First-principles data

1. bixbyite In₂O₃, diffusion of interstitial S, path: the lowest for long-range travel, charge +2: DFT (r2SCAN) (remark: a rival form or path lies close; not checked against measurements) migration volume (positive if pressure raises the barrier) -0.4 Å³, slope of the migration barrier with tensile biaxial strain in the (001) plane (minimum over orientations) -64 meV/%, slope of the migration barrier with tensile biaxial strain in the (001) plane (maximum over orientations) 141 meV/%, slope of the migration barrier with tensile strain under uniaxial stress along [110] (minimum over orientations) -107 meV/%, slope of the migration barrier with tensile strain under uniaxial stress along [110] (maximum over orientations) 89 meV/%
2. gas-phase reaction SbH2(NEtMe) → SbH + HNEtMe: PBE0-D3(BJ) magnitude of the transition state's imaginary frequency 1449 cm-1, Sb-H distance in the transition state (breaking bond) 1.801 Å, Sb-N distance in the transition state (breaking bond) 2.197 Å, N-H distance in the transition state (forming bond) 1.510 Å
3. CHNH₂* → CHNH* + H* on Hf/N-terminated HfN(100): harmonic transition-state theory on rev-vdW-DF2 (remark: this method missed its lab check on barriers) log10 of the forward rate constant in s⁻¹ (200 °C) 9.1, log10 of the forward rate constant in s⁻¹ (300 °C) 9.8, log10 of the forward rate constant in s⁻¹ (400 °C) 10.4
4. InGaZnO₄ (amorphous), O atom (bonded to 2 In, 1 Ga and 1 Zn; 3.28 Å from the defect) at interstitial H (charge -1; as a hydroxyl; nearest metals Zn at 2.6 Å, Zn at 2.7 Å, In at 2.7 Å, Ga at 3.1 Å and Ga at 3.3 Å): DFT (r2SCAN) (remark: such values missed their lab check; a learned potential made the glass; metals trap two of the electrons, and in HSE06 such forms are almost never as stable as charge +1; includes a lasting rearrangement of the glass; the sign means little, as η is near 1) quadrupole coupling C_Q of ¹⁷O 3.15 MHz, field-gradient asymmetry η 0.98